r2SCAN+SOC predicts that a (100) slab of monoclinic CsCu2Cl2I (P2_1/m, No. 11) (14.1 Å slab) (remark: doubtful: it includes the strain energy of another functional's geometry) has a surface formation energy of 0.1 J m⁻².

PET-OMat-S (machine-learned potential) predicts that a (010) slab of monoclinic CeRuSn (C2/m, No. 12) (4.8 Å slab) has a surface formation energy of 0.8 J m⁻².

SOGGA gives the (010) surface of ScHf2NiCu2Al3 (Amm2) (22.3 Å film) (remark: doubtful: it includes the strain energy of another functional's geometry) a surface formation energy of 2.4 J m⁻².

MS-B86bl gives a (100) slab of tetragonal CaRhNiSi2 (I-4m2, No. 119) (7.9 Å slab) (remark: doubtful: it includes the strain energy of another functional's geometry) a surface formation energy of 1.5 J m⁻².

HSE12s predicts that the (11-20) surface of Fe5Si (P-3m1) (5.9 Å film) (remark: doubtful: it includes the strain energy of another functional's geometry) has a surface formation energy of 1.7 J m⁻².

DFT-r2SCAN gives the (110) surface of La2AgP2O (C2/m) (4.0 Å film) a surface formation energy of 0.8 J m⁻².

HSE12+SOC predicts that a (110) slab of tetragonal Al2AsBi (I-42d, No. 122) (4.3 Å slab) (remark: doubtful: it includes the strain energy of another functional's geometry) has a surface formation energy of 0.5 J m⁻².

r2SCAN+SOC gives the (100) surface of Rh2Pt (I4/mmm) (6.8 Å film) (remark: doubtful: it includes the strain energy of another functional's geometry) a surface formation energy of 2.4 J m⁻².

DFT-r2SCAN predicts that a (101) slab of tetragonal Fe2Pt3Ni (P4/mmm, No. 123) (10.4 Å slab) has a surface formation energy of 2.1 J m⁻².

DFT-HSE06 gives the (100) surface of TiTa (Cmmm) (9.3 Å film) (remark: doubtful: it includes the strain energy of another functional's geometry) a surface formation energy of 2.3 J m⁻².

r2SCAN+D3(BJ)-ATM predicts that a (11-20) slab of rhombohedral InAl3As2Sb2 (R3m, No. 160) (6.4 Å slab) has a surface formation energy of 0.8 J m⁻².

r2SCAN+rVV10 predicts that a (100) slab of tetragonal strontium cobalt tungstate (11.0 Å slab) (remark: not the ground state) has a surface formation energy of 1.5 J m⁻².

DFT-HSE06 predicts that the (010) surface of La6C2N (C2/m) (3.6 Å film) (remark: doubtful: it includes the strain energy of another functional's geometry) has a surface formation energy of 0.6 J m⁻².

DFT-PBEsol gives a (010) slab of monoclinic SnGeSeTe (Cc, No. 9) (12.6 Å slab) a surface formation energy of 0.3 J m⁻².

HISS gives the (001) surface of NaScGe2O6 (C2/c) (10.7 Å film) (remark: doubtful: it includes the strain energy of another functional's geometry) a surface formation energy of 1.3 J m⁻².

DFT-PBEsol predicts that a (001) slab of orthorhombic TlFeBr3 (Pnma, No. 62) (15.1 Å slab) has a surface formation energy of 0.1 J m⁻².

HISS predicts that a (110) slab of tetragonal magnesium sulphate (MgSO4) (I4_1/amd, No. 141) (4.7 Å slab) (remark: doubtful: it includes the strain energy of another functional's geometry) has a surface formation energy of 0.4 J m⁻².

DFT-PBEsol predicts that a (010) slab of monoclinic CuHgInTe3 (Cm, No. 8) (6.7 Å slab) has a surface formation energy of 0.3 J m⁻².

LDA (VWN) gives a (100) slab of tetragonal Hf2Ni2Au (P4/mbm, No. 127) (10.4 Å slab) (remark: doubtful: it includes the strain energy of another functional's geometry) a surface formation energy of 2.4 J m⁻².

DFT-r2SCAN gives the (110) surface of Fe7Co (Fmmm) (5.9 Å film) (remark: doubtful) a surface formation energy of 2.5 J m⁻².

GAM gives a (110) slab of orthorhombic Ba2CdP2 (Cmc2_1, No. 36) (12.9 Å slab) (remark: doubtful: it includes the strain energy of another functional's geometry) a surface formation energy of 0.6 J m⁻².

N12 gives a (010) slab of orthorhombic UReB4 (Cmmm, No. 65) (13.9 Å slab) (remark: doubtful: it includes the strain energy of another functional's geometry) a surface formation energy of 3.2 J m⁻².

DFT (LDA) gives a (001) slab of orthorhombic AgCuAu2Sn2 (Immm, No. 71) (13.5 Å slab) (remark: doubtful: it includes the strain energy of another functional's geometry) a surface formation energy of 0.9 J m⁻².

DFT-PBEsol predicts that a (110) slab of tetragonal MoRh3Al2 (P4/mmm, No. 123) (4.0 Å slab) has a surface formation energy of 2.5 J m⁻².